DFT results

Mg0.375Cu0.625WO4 (P2/c), disordered solid solution by HSE06 hybrid DFT (remark: The cell didn't keep the structure that is given, since it was strained by 5%, so its values are those of a distorted form) => calculated bandgap 3.3 eV